{"compound": "In6P4SbAs", "space_group": "#6", "method": "HSE06 hybrid DFT", "remark": "doubtful: it includes the strain energy of another functional's geometry", "energy of mixing from In3P2As and In3P2Sb in the Pmm2 structure [meV/atom]": 1.061}